Calculated properties

Formula, Space group, Case, Functional, Remark, Result
Ge, "Fd3̄m, #227", "interstitial Li at the Lomer edge dislocation, Burgers vector 1/2⟨110⟩, line along ⟨110⟩, glide plane (001), core structure: 5/7 ring, one defect per 16.1 Å of line", DFT (r2SCAN), the crystal between the cell's cores is strongly sheared, "dNN(Li) at the dislocation core, q = +1 2.86 angstrom; Löwdin charge on Li at the dislocation core in charge state +1 0.75 e; distance from the dislocation core center to the most stable site, q = +1 0.9 angstrom; excess Voronoi volume of its most stable site in the clean dislocation core, for charge state +1 10.2 %"
Ge–O bond cleavage in Ge(OH)F₂-OSiH₃ (a cluster model of SiGe oxide) by aqueous OH⁻, -, "extra explicit waters: 3, etchant: 1 M, mechanism: associative", ωB97M-V/C-PCM//B3LYP-D4, this method missed its lab check; the change with temperature is unreliable, "log₁₀(k_TST/s⁻¹) per bond (80 °C, [etchant] = 1 M) 4.1"
hydrogen-terminated silicon (111) with one Si-H bond per top-layer atom, -, "etch step (*Si)2SiI2 → the surface without it + SiI2(g) (SiI2 leaving; once the site has reacted with 1 HI), cell area 1.15 nm²", HSE06-D3(BJ)//r2SCAN+rVV10, "its k-points omit Γ, so the gap may be too wide; the saddle may be that of another motion", "calculated electronic band gap of the thin slab in the transition structure, with surface states included 1.06 eV"
InGaZnO4, P2/m, "Al on Ga's site next to interstitial F, with its cations ordered, net spin 3 μB at charge +2 and 2 μB at charge +1", hybrid DFT (HSE06), the same atoms are lower as another defect; such values missed their lab check, "effective mode energy in charge state +2, one-dimensional +2/+1 configuration coordinate 22 meV; energy released on relaxing charge state +1 from the equilibrium geometry of charge state +2 to its own 1.24 eV; Huang–Rhys S of the final charge state +1 after a vertical transition at the geometry of charge state +2 36; effective mode energy in charge state +1, one-dimensional +2/+1 configuration coordinate 30 meV"
corundum (Al₂O₃), -, "nearest-neighbor Y_Al–Mg_Al pair, charge +1, spin 1, about C1 symmetry, nucleus: Al with 6 O at 1.83 to 2.01 Å, 1.88 Å from the atom with the most spin", PBEsol on HSE06 geometries, -, quadrupole coupling constant CQ(²⁷Al) -2.64 MHz; net unpaired spin inside the atomic Voronoi polyhedron -0.005 electrons
reaction Ni(acac)2* → Ni(acac)* + acac* on Al/Ni-terminated NiAl(110) precovered with 11.0 H per nm², -, "1.64 nm² cell, acac: acetylacetonate", harmonic transition-state theory on optB88-vdW//rev-vdW-DF2, "the same calculation in rev-vdW-DF2 missed its lab check on clean surfaces' barriers; the saddle has no imaginary mode on a rigid slab; DFT didn't follow the whole path; the saddle is mainly another motion than the bond's breaking; may be too fast, as any rise to the separated fragments isn't counted", "log10 k_fwd (s⁻¹) at 200 °C 9.5; log10 k_fwd (s⁻¹) at 300 °C 10.2; log10 k_fwd (s⁻¹) at 400 °C 10.6; log10 γ (reaction probability per gas-phase collision with the surface, no blocking by the layer, 300 °C) 0.0"
homogeneous gas-phase protolytic reaction between BBr(NH₂)₂ and NH₃ producing B(NH₂)₃ and HBr, -, -, CCSD(T)//ωB97X-D3(BJ), -, 298 K reaction enthalpy 9.6 kJ/mol
polar orthorhombic (Pca21) Hf0.25Zr0.75O2 with Ba on 3.12% of the cation sites and compensating vacancies on 1.56% of the O sites, -, "stress-free, one quasi-random Zr24Hf7BaO63 cell", HSE06 on r2SCAN+rVV10 geometries, not checked against measurements, calculated E_gap (counting any defect levels) 5.31 eV
inward diffusion of B at the Si/Ti-terminated Ti5Si3(0001) surface, -, "2.1 B atoms/nm², from its most stable site up to 2.15 Å deep to that 2.15 to 4.3 Å deep", r2SCAN+rVV10 on rescaled rev-vdW-DF2 geometries, not checked against measurements; the slab may have a lower magnetic state, "energy barrier for the entire pathway, neglecting zero-point vibrational energy 3.65 eV"
aqueous oxalic acid attack breaking the Ga-N bond of Ga(OH)₂(H₂O)-NHGa(OH)₂(H₂O) (GaN cluster model), -, "3 additional explicit H₂O, etchant at 1 mol L⁻¹, path starting with binding of the new group at the metal center", ωB97M-V/SMD//B3LYP-D4, "this method missed its lab check; rough, as its top isn't a saddle; the metal has fewer neighbors than in many solids, so may react far more easily than its film; the metal may hold too few waters; ωB97M-V's barriers on metals are below measured ones; forms with a further bridge, which can be much lower, were left out", "ΔG‡ component at 25 °C from the electronic energy in vacuum 12.0 kJ/mol; solvation part of ΔG_act (continuum model, T = 25 °C) 79.6 kJ/mol; zero-point energy contribution to the Gibbs free energy of activation at 25 °C -10.6 kJ/mol; thermal enthalpy contribution to the Gibbs free energy of activation at 25 °C 2.0 kJ/mol; −TΔS contribution to ΔG‡ at 25 °C -5.9 kJ/mol"
"single oxygen vacancy flanked by 2 N that substitute for 2 O, near the interface of amorphous HfO₂ on amorphous In₂O₃", -, "in the amorphous In₂O₃, 6.5 Å away from interface 1", TASK, one site in one model; the glass itself may hold the carrier; involves a charge at which two N have bonded as N2 or its anion; the defect moves or rebonds away from this site; includes a wider rearrangement of the stack; the same calculation in HSE06 missed its lab check, thermodynamic transition level ε(+6/+5) relative to the valence band maximum of amorphous In₂O₃ 1.25 eV; thermodynamic transition level ε(+5/+4) relative to the valence band maximum of amorphous In₂O₃ 1.64 eV
NiSi, "Pnma, #62", "free-standing 1.28 nm thick (100) film, 20 atomic layers, Si termination top and bottom, bulk-truncated d12(Si–Ni) = 0.87 Å, ordered O adatoms (5.4 nm⁻²) on the top face only, 300 K, I ∥ [010]", RPBE on rescaled r2SCAN geometries, not checked against measurements, ballistic conductance per unit width at E − EF = -0.2 eV 9.14 G₀/nm; ballistic conductance per unit width at E − EF = -0.1 eV 8.85 G₀/nm; ballistic conductance per unit width at E − EF = +0.1 eV 7.76 G₀/nm; ballistic conductance per unit width at E − EF = +0.2 eV 8.57 G₀/nm
monolayer MoS₂ decorated with O at 5.7 per nm², -, "recoil ejection of SO3 from the surface, kick along the outward normal to the group SO3 as a whole with ligands that it shared with its neighbours, which has 1 S-Mo, 1 S-O and 1 O-Mo bonds to the surface and whose S lies 1.18 Å below the highest atom, 1.40 nm² cell at 0 K", HSE06 on r2SCAN geometries, not checked against measurements, frozen-fragment dissociation energy for loss of neutral SO₃ 5.92 eV
hexagonal BN, -, "nearest-neighbor B_N–B_N pair, at the measured lattice, charge -1, spin 1/2, about Cs symmetry, nucleus: B with 2 N at 1.47 to 1.51 Å and 1 B at 1.69 Å, 1.69 Å from the atom with the most spin, mean of 2 alike", hybrid DFT (HSE06), in a test radical the isotropic part was over 25% off the all-electron value, smallest-magnitude principal value of the ¹¹B hyperfine tensor 18.1 MHz; boron-11 HFC principal value (second largest in magnitude) 18.9 MHz; ¹¹B hyperfine tensor eigenvalue of largest magnitude 44.1 MHz; core-polarization contribution to the ¹¹B isotropic hyperfine coupling constant -8.86 MHz
O vacancy with added H near the Al₂O₃/GaN(0001) interface, -, "Ga-face (0001) GaN/a-Al₂O₃ interface 1, 2.7 Å into the Al₂O₃", HISS, one site in one model; one charge is only metastable; the same calculation in HSE06 missed its lab check, (+1/0) charge transition level above the VBM of GaN 4.85 eV
adsorbate-free Cu (111) facet, -, "C atom (bonded to 3 H and C; one of 6 alike) of intact adsorbed W(NtBu)2(NMe2)2, adsorbed at an areal density of 0.67/nm²", PBEsol ΔSCF on r2SCAN+rVV10 geometries, "not checked against measurements; the hole is probably overscreened in this small cell; a charge-transfer final state, so the main line may lie higher", "core-level C 1s binding-energy shift (relative to C bonded to 3 H and C in gaseous W(NtBu)2(NMe2)2, after adding the adsorbate-free surface's work function) 0.21 eV"
amorphous In-Zn oxide (In:Zn = 1:5), -, "O atom (bonded to 4 Zn; 2.99 Å from the defect) at an O vacancy (charge 0; the missing O was bonded to 1 In and 3 Zn; nearest metals Zn at 1.5 Å, Zn at 2.0 Å, Zn at 2.4 Å, In at 2.5 Å and Zn at 3.1 Å)", DFT (r2SCAN), not checked against measurements; a learned potential made the glass; with the core hole its sign may differ, O 1s BE shift (initial state only) vs. mean O BE of the defect-free film -0.22 eV; initial-state oxygen 1s core-electron binding energy minus that of the same atom without the defect -0.15 eV
gaseous SiFClBrI, -, name: bromochlorofluoroiodosilane, binary-encounter-Bethe (BEB) theory on G0W0 levels//ωB97X-D3(BJ), not checked against measurements, E(σ_max) for electron-impact ionization 66 eV
4H-SiC, P63mc, "B on Si's site next to S on C's site, 4H polytype, charge 0, spin 1/2, on the hexagonal site of C and the hexagonal site of Si, about Cs symmetry, nucleus: Si with 4 C at 1.88 to 1.89 Å, 3.1 Å from the atom with the most spin, mean of 2 alike", DD-PBE0 on HSE06 geometries, the cell is far too small for this state; sensitive to the k-mesh, net unpaired spin inside the atomic Voronoi polyhedron 0.017 electrons
Mg-Mo co-doped wurtzite GaN with 6.25% Mg and 2.08% Mo on the cation sites, -, "cell relaxed to zero stress, single Ga₄₄Mg₃MoN₄₈ SQS, all units switched together via the layered hexagonal phase", HSE06 on r2SCAN+rVV10 geometries, -, calculated E_gap (at the transition state) 1.90 eV
"amorphous multicomponent oxide with In, Ga and Zn cations in a mole ratio of 3:2:1", -, "Ga atom (neighbours O at 1.81, 1.82, 1.82 and 2.01 Å; nearest metal In at 2.85 Å; 2.9 Å from the defect) at an O vacancy (charge +2; the missing O was bonded to 1 In, 2 Ga and 1 Zn; nearest metals Zn at 2.4 Å, Ga at 2.5 Å, In at 2.8 Å, Ga at 2.9 Å and Ga at 3.5 Å)", r2SCAN ΔSCF, "not checked against measurements; a learned potential made the glass; without the cell's charged background, about 0.2 eV higher per unit of positive charge", core-electron binding energy shift ΔCEBE of Ga 2p from the Ga mean in the defect-free film 0.55 eV
Mn solute at the fcc Ir Σ5 (001) twist boundary, -, "dopant on Ir site, 1.35 dopant atoms/nm²", r2SCAN + Landauer transport, this method missed its lab check on pure metals' clean boundaries; what a magnetic solute adds depends strongly on the functional; may not be converged, RA of the spin-up channel alone 1.31 fΩ m²; spin-down specific resistance 1.38 fΩ m²
VN, "P6̄m2, #187", point defect Ga_V, DFT (r2SCAN), -, "Bader charge on Ga 1.45 e; Ga site moment, m(Ga) 0.04 Bohr magnetons; relaxation volume ΔV_rel 2.8 Å3; closest Ga-N contact 2.12 angstrom; closest Ga-V contact 2.64 angstrom"
an α-In2Se3-type monolayer of Al2Se3, -, "in a form with sixfold metals and the middle anion off-centre, on its own relaxed lattice", r2SCAN+rVV10, not checked against measurements, ΔE relative to the polar phase 98.08 meV per 5-atom cell
monoclinic ZrO₂, "P2₁/c, #14", "point defect Cr_Zr, charge -2, spin 2, about C1 symmetry, nucleus: Cr with 4 O at 1.98 to 2.12 Å, part of the defect and with the most spin", DD-PBE0 on HSE06 geometries, "transition-metal guests' couplings missed their lab check; the orbital term is left out, and may be large", isotropic ⁵³Cr hyperfine coupling constant 15.0 MHz; ⁵³Cr dipolar hyperfine coupling A_dip (A∥ = A_iso + 2A_dip) -5.12 MHz
RhH(CO)₄(a) → Rh(CO)₄(a) + H(a) on the Rh(111) surface with a preadsorbed oxygen density of 7.9 atoms/nm², -, supercell area of 1.01 nm², harmonic transition-state theory on RPBE//rev-vdW-DF2, "the layer rearranges into a higher form than its reference, and a lower one may exist; the search may have missed a lower arrangement of the layer; the saddle is mainly another motion than the bond's breaking; may be too fast, as any rise to the separated fragments isn't counted", "log10 γ (reaction probability per gas-phase collision with the surface, no blocking by the layer, 300 °C) -11.0"
GeO₂ with an amorphous structure, -, "reaction Ge-O + CH3OH → Ge-OCH3 + H-O of one molecule with one Ge-O bond, single typical site: bond length 1.74 Å, Ge under attack with 4 O neighbors, departing O with 2 Ge neighbors and a bond angle of 126°", r2SCAN+rVV10, a learned potential made the glass; other bonds change too, zero-point vibrational energy correction for the pre-reactive complex with respect to the separated molecule and glass 0.10 eV
Ga3AlP4, P-43m, "interstitial Au, an ordered alloy", hybrid DFT (HSE06), a lower state may be missing; a further charge may be stable; this method missed its lab check, highest stable charge q 1 e; lowest stable charge state q -1 e
bare (110) face of GaAs, -, "Mo atom (bonded to 6 F, and to As of the surface) of intact adsorbed MoF6, adsorbed at an areal density of 0.74/nm²", r2SCAN ΔSCF on r2SCAN+rVV10 geometries, not checked against measurements; functionals disagree widely; less sure for a transition metal in a compound, initial-state Mo 3d5/2 chemical shift referenced to Mo bonded to 6 F atoms in the free MoF₆ molecule -1.60 eV
GaN(0001) with Cl at three quarters of a monolayer relative to the top Ga layer, -, "ligand transfer Cl* + Zn(C2H5)2 → C2H5* + ZnCl(C2H5), which hands C2H5 to a top Ga atom (originally bonded to 3 N and 2 Cl), 1.05 nm² supercell", r2SCAN+rVV10, the polar slab has an unscreened field, ZPE correction to the activation energy (from the start of the reaction path) 0.01 eV; ZPE correction to the transition-state energy (vs. separated reactants) 0.02 eV; zero-point correction to the adsorption energy before reaction 0.1 eV
rutile SnO₂, -, "nearest-neighbor Zn_Sn–Sb_Sn pair, most stable configuration of each charge state", hybrid DFT (HSE06), not checked against measurements, "hydrostatic strain-induced shift in formation energy for charge state q = -1 at ΔV/V = -1.5%, with EF at the valence band maximum -29 meV; hydrostatic strain-induced shift in formation energy for charge state q = -1 at ΔV/V = +1.5%, with EF at the valence band maximum 20 meV; change in defect formation energy at -2% biaxial strain in the (001) plane for charge state -1, with the Fermi level at the VBM -30 meV; change in defect formation energy at +2% biaxial strain in the (001) plane for charge state -1, with the Fermi level at the VBM -18 meV; E_form(ε = -1%) − E_form(ε = 0), uniaxial σ ∥ [100], q = -1, EF = EV, lowest-energy orientation 1 meV; E_form(ε = +1%) − E_form(ε = 0), uniaxial σ ∥ [100], q = -1, EF = EV, lowest-energy orientation 3 meV"
bare (010)-oriented β-Ga₂O₃ surface, -, "surface Ga atom (bonded to H and 3 O; 0.1 Å above the adsorbate-free surface's top heavy atom) beside reacted Si2H6 (split into H5Si2 (on O) and H (on Ga)), adsorbed at an areal density of 0.73/nm²", r2SCAN ΔSCF on r2SCAN+rVV10 geometries, "its lab check passed, but had no case like this; the surface is metastable, as it has a lower form; its calibration, in a metal, may not carry over; other products may be lower", "Ga 2p3/2 core ionization energy (relative to the vacuum level of the surface with no adsorbate, calibrated using one experimental peak) 1123.25 eV"